DFT results

Within PBE, the (11-20) facet of In<sub>2</sub>AlP<sub>2</sub>As (P3m1) (8.3 Å thick layer) is found to have an E<sub>vac</sub> − E<sub>CBM</sub> of 3.92 eV.
Within PBEsol+D3(BJ), Al<sub>4</sub>Ga<sub>2</sub>As<sub>3</sub>I<sub>3</sub> (Cm) (remark: doubtful: it includes the strain energy of another functional's geometry) is found to have an excess enthalpy over a mechanical mixture of Cm Ga<sub>2</sub>AsI and Cm Al<sub>2</sub>AsI of 8.178 meV atom⁻¹.
The (100) facet of lead beryllium magnesium sulfide Pb<sub>2</sub>Be<sub>2</sub>MgS<sub>5</sub> (C2/m) (19.3 Å thick layer) was studied in PBEsol, where its theoretical VBM–CBM gap equals 0.38 eV.
Within PBEsol+U, MnTiO3 (R3c) (remark: not the ground state) is found to have a magnetic moment of 1.00 μB/atom.
Se<sub>S</sub> (site 2 of 5) in a sheet of ordered Hf<sub>0.4</sub>Zr<sub>0.6</sub>S<sub>2</sub> (site fraction 1/20) was studied in PBE, where its ionization energy equals 6.38 eV.
Sn substituting for In in InGaO3 (R32) (1 in 8) was studied in PBEsol, where its lattice constant a equals 5.297 angstrom, its cell parameter along the c axis equals 13.97 angstrom, its average of the 6 shortest interatomic distances from the doping site equals 2.112 angstrom and its lattice volume change on a per-atom basis equals 0.914 %.
Within WC, the (11-20) facet of ordered Cd<sub>0.5</sub>Zn<sub>0.5</sub>S (R3m) (4.0 Å thick layer) is found to have an ionization energy of 6.02 eV.
Within SevenNet-l3i5 (machine-learned potential), the (100) surface of CuSe2 (Pnnm) (9.9 Å film) is found to have an E<sub>surf</sub> of 0.21 J m-2.
The (11-20) surface of In2AlNSb2 (P3m1) (4.1 Å film) was studied in PBEsol, where its E<sub>vac</sub> − E<sub>CBM</sub> equals 3.68 eV.
Bi<sub>Mg</sub> (site 1 of 3) in calcium magnesium silicide CaMg<sub>7</sub>Si<sub>4</sub> (P-43m) (site fraction 1/14) was studied in PBE, where its lattice constant a equals 6.520 angstrom, its average of the 4 shortest interatomic distances from the doping site equals 2.878 angstrom and its lattice volume change on a per-atom basis equals 2.514 %.
The (100) facet of strontium palladium phosphide SrPd<sub>2</sub>P<sub>2</sub> (I4/mmm) (6.3 Å thick layer) was studied in r²SCAN, where its average nearest-neighbor distance equals 2.479 angstrom, its slab thickness d between the centres of the outermost atoms equals 4.421 angstrom and its shortest interatomic distance d<sub>min</sub> equals 2.181 angstrom.
A sheet of ordered TiSTe<sub>0.25</sub>Se<sub>0.75</sub> was studied in PBE (remark: doubtful), where its E<sub>vac</sub> − E<sub>CBM</sub> equals 5.49 eV.